Computed values

- CHOH(a) → HCO(a) + H(a) on the Ir(111) facet: rev-vdW-DF2 (remark: this method missed its lab check) activation energy from the adsorbed reactant 0.39 eV
- pair of neutral Ne and Cr atoms in vacuum, lowest electronic state found, relative to the separate atoms: scalar-relativistic MP2 (remark: not checked against measurements) energy relative to the separated atoms at R = 0.125 Å 11703.2 eV, energy relative to the separated atoms at R = 0.15 Å 8490.1 eV, energy relative to the separated atoms at R = 0.2 Å 4843.8 eV, energy relative to the separated atoms at R = 0.25 Å 3017.1 eV, energy relative to the separated atoms at R = 0.3 Å 2023.5 eV, energy relative to the separated atoms at R = 0.35 Å 1429.7 eV
- the gas-phase reaction RhCl3 → RhCl2 + Cl: rev-vdW-DF2//PBE0-D3(BJ) (remark: not checked against measurements; a ground state's spin is unsure) enthalpy change for the reaction at 298 K 255.8 kJ/mol
- RhCp(CO)2 + O2 thermal ALD of Rh on an Rh(111) substrate, doses: 10 Pa for 2 s then 100 Pa for 10 s, with 5 s purges: a mean-field microkinetic model on optB88-vdW//rev-vdW-DF2 (worse than guessing on published processes) (remark: this model missed its lab check; the model has no sink for the precursor's carbon, so any that stays limits growth; no sign that the precursor is stable) upper temperature limit of the ALD window (scanned from 50 to 400 °C) 400 °C
- aluminum (Fm-3m, no. 225), free-standing wire, 0.46 nm across and running along [110],, 3 atoms per repeat: RPBE on rescaled r²SCAN geometries density of states at the Fermi level 0.961 states/(eV atom)
- gaseous Zn(NEtMe), name: (ethylmethylamido)zinc: B2GP-PLYP-D3(BJ)//ωB97X-D3(BJ) (remark: not checked against measurements; the ion is at best metastable) adiabatic ionisation potential (AIP) 7.17 eV
- adsorbed O3 on the clean (001) surface of C54-TiSi2, coverage 0.64 per nm², reacted: split into 3 × O (on Si and Ti), 2 O-O bonds opened: rev-vdW-DF2 (remark: may include a relaxation of the slab itself; the thin slab distorts; the surface is metastable, as it has a lower form) d_min(O_ads-Ti_surf) 1.87 Å
- In-Ga-Zn oxide (amorphous, 1:1:2 metal atomic ratio), O atom (bonded to 3 In and 1 Ga; 3.28 Å from the defect) at an O vacancy holding one H (charge -1; as H on metal; the missing O was bonded to 3 In and 1 Zn; nearest metals Zn at 1.9 Å, In at 2.2 Å, In at 2.6 Å, In at 3.1 Å and Zn at 3.7 Å): LAK on r²SCAN geometries (remark: such values missed their lab check; a learned potential made the glass; metals trap two of the electrons, and in HSE06 such forms are almost never as stable as charge +1; includes a lasting rearrangement of the glass) ¹⁷O NMR quadrupolar coupling parameter C_Q 1.13 MHz
- amorphous Ga-Zn oxide (Ga:Zn = 1:2), O atom (bonded to 1 Ga and 2 Zn; 3.03 Å from the defect) at interstitial H (charge -1; as H on metal; nearest metals Zn at 1.6 Å, Zn at 1.8 Å, Zn at 2.8 Å, Zn at 3.2 Å and Ga at 3.3 Å): LAK on r²SCAN geometries (remark: such values missed their lab check; a learned potential made the glass; usually not the lowest form at this charge; includes a lasting rearrangement of the glass) ¹⁷O NMR quadrupolar coupling parameter C_Q 5.01 MHz
- gaseous RuMeCl2⁻, triplet, anion of: dichloro(methyl)ruthenium: r²SCAN-D4//ωB97X-D3(BJ) quintet-state electronic energy with respect to the triplet state 0.44 eV
- In-Ga-Zn oxide (amorphous, 2:2:1 metal atomic ratio), In atom (bonded to 6 O; 2.64 Å from the defect) at interstitial H (charge +1; as a hydroxyl; nearest metals Zn at 2.3 Å, In at 2.5 Å, Zn at 2.6 Å, In at 2.6 Å and In at 2.8 Å): HSE06 on r²SCAN geometries (remark: such values missed their lab check, which had only other elements; a learned potential made the glass) ¹¹⁵In NQCC (C_Q) 154 MHz
- amorphous In-Ga-Zn oxide (In:Ga:Zn = 1:1:4), O atom (bonded to 2 In and 1 Zn; 1.81 Å from the defect) at interstitial H (charge +1; as a hydroxyl; nearest metals In at 2.5 Å, Zn at 2.5 Å, Zn at 2.5 Å, Zn at 2.7 Å and In at 2.8 Å): HSE06 on r²SCAN geometries (remark: such values missed their lab check; a learned potential made the glass; includes a lasting rearrangement of the glass) ¹⁷O NMR quadrupolar coupling parameter C_Q 3.66 MHz
- adsorbate-free W (110) facet, Cl atom (in ClMo; bonded to Mo, and to 2 W of the surface) of the adsorbed product of the step MoCl3* → MoCl2* + Cl* (earlier: MoCl5 dissociates at its bond to Cl, then the fragment gives Cl to the face), coverage 0.88 per nm²: PBEsol ΔSCF on r²SCAN+rVV10 geometries (remark: not checked against measurements; one Cl had left the Mo atom beforehand, which the equation doesn't show; the product may have lower forms) ΔBE(Cl 2p3/2) vs. Cl bonded to H in HCl(g) (adsorbate-free surface work function Φ added) -3.58 eV
- cyclo[CH(SiH2)CHCHCHCH] adsorbed on Sc/Si-terminated ScSi(010) (axes c < a < b): optB88-vdW//rev-vdW-DF2 (remark: the same calculation in rev-vdW-DF2 missed its lab check; the program warned about an electronic state) formation energy relative to SiH4(g), CH4(g) and H2(g) 3.96 eV
- one Al atom on free-standing monolayer 1T-PtS2 with two S vacancies, one in each face and as close as they can be: RPBE on r²SCAN+rVV10 geometries (remark: the same calculation in r2SCAN+rVV10 missed its lab check; the empty opening is metastable) E_TS − E_free atom for penetration through the sheet -2.85 eV, energy change from an adatom on the pristine sheet to the transition state for crossing the sheet -1.57 eV
- dried amorphous SiO2, with strained, exposed Si and 1.4 free OH per nm², N atom (in C2H6N; bonded to 2 C, and to Si of the surface) of reacted Mo(NMe2)4 (split into C6H18MoN3 (on O) and C2H6N (on Si)), coverage 0.69 per nm²: r²SCAN ΔSCF on r²SCAN+rVV10 geometries (remark: its lab check passed, but had no case like this; one small patch, and a learned potential made the glass; the surface is metastable, as it has a lower form; other products may be lower) E_B(N 1s) (adsorbate-free surface E_vac = 0, calibrated to one experimental line) 404.11 eV